Calculated properties

Task: estimate the r2SCAN on HSE06 geometries result for P on Si's site next to a vacancy of C in 3C-SiC (F-43m) (3C polytype, charge +2, spin 1/2, about C3v symmetry, nucleus: Si with 4 C at 1.88 to 1.91 Å, 6.27 Å from the atom with the most spin, mean of 3 alike) (remark: the isotropic part lacks core polarization).
Answer: ²⁹Si isotropic hyperfine coupling constant -4.19 MHz and anisotropic ²⁹Si hyperfine constant b (A∥ = a + 2b) -0.80 MHz

Q: What does DFT-HSE06 give for the Se_Si–S_Si complex in Si-I (charge +1, spin 1/2, about C3v symmetry, nucleus: Si with 4 Si at 2.35 to 2.36 Å, 4.62 Å from the atom with the most spin, mean of 3 alike) (remark: probably depends on the cell's size; sensitive to the k-mesh; the isotropic part lacks core polarization)?
A: The ²⁹Si isotropic hyperfine coupling constant is -13.3 MHz and the anisotropic ²⁹Si hyperfine constant b (A∥ = a + 2b) is -0.41 MHz.